SrAgO2 (space group C2/m), temperature: 300, grain: 20, mass of: Sr, mass: 24.0 | Boltzmann equation in r2SCAN, with Sr's mass set to 24 | share of the lattice thermal conductivity that is tunnelling between modes at 300 K by the Boltzmann equation in r2SCAN, with one element's mass changed 3.87 % | share of the heat-carrying phonons' scattering that is by four-phonon collisions at 300 K by the Boltzmann equation in r2SCAN, with one element's mass changed 7.7 % | free path beyond which half of the heat is carried at 300 K by the Boltzmann equation in r2SCAN, with one element's mass changed 12.4 nm | lattice thermal conductivity along a at 300 K by the Boltzmann equation in r2SCAN, with one element's mass changed 8.47 W/(m K) | lattice thermal conductivity along b at 300 K by the Boltzmann equation in r2SCAN, with one element's mass changed 7.02 W/(m K) | lattice thermal conductivity along c at 300 K by the Boltzmann equation in r2SCAN, with one element's mass changed 6.33 W/(m K)
Mg2HgCdSe4 (space group I-42m), temperature: 300, mass of: Hg, mass: 65.4 | Boltzmann equation in r2SCAN+rVV10, with Hg's mass set to 65.4 | share of the lattice thermal conductivity that is tunnelling between modes at 300 K by the Boltzmann equation in r2SCAN, with one element's mass changed 4.11 % | share of the heat-carrying phonons' scattering that is by four-phonon collisions at 300 K by the Boltzmann equation in r2SCAN, with one element's mass changed 31.1 % | free path beyond which half of the heat is carried at 300 K by the Boltzmann equation in r2SCAN, with one element's mass changed 27.8 nm | lattice thermal conductivity along a at 300 K by the Boltzmann equation in r2SCAN, with one element's mass changed 3.52 W/(m K) | lattice thermal conductivity along b at 300 K by the Boltzmann equation in r2SCAN, with one element's mass changed 3.52 W/(m K) | lattice thermal conductivity along c at 300 K by the Boltzmann equation in r2SCAN, with one element's mass changed 2.50 W/(m K)